Calculated properties

TiGeSi [No. 43] by r2SCAN+rVV10 → DOS within ~0.2 eV of E_F 0.339 states/eV per atom
Sn2CGe [No. 186] by LDA+SOC → DOS within ~0.2 eV of E_F 0.216 states/eV per atom
NiSi [No. 59] by SCAN → DOS within ~0.2 eV of E_F 0.255 states/eV per atom, mean Fermi velocity ⟨v_F⟩ 6.107 10⁵ m/s
NiHf [No. 11] by BEEF-vdW → DOS within ~0.2 eV of E_F 0.685 states/eV per atom, mean Fermi velocity ⟨v_F⟩ 2.943 10⁵ m/s
In3SbS2 [No. 71], under an applied pressure of 0.5 GPa by r2SCAN+SOC → DOS within ~0.2 eV of E_F 0.240 states/eV per atom
Mo6Ge2P [No. 189] by optB86b-vdW → DOS within ~0.2 eV of E_F 0.808 states/eV per atom
VMoN [No. 157] by r²SCAN → DOS within ~0.2 eV of E_F 0.748 states/eV per atom
Ge2Si2C [R3m], +1.2% biaxial strain in the (0001) plane by r²SCAN → DOS within ~0.2 eV of E_F 0.097 states/eV per atom, ΔE vs. the undeformed cell 3.225 meV atom⁻¹, half-trace of the in-plane stress tensor (compression negative) 2.497 GPa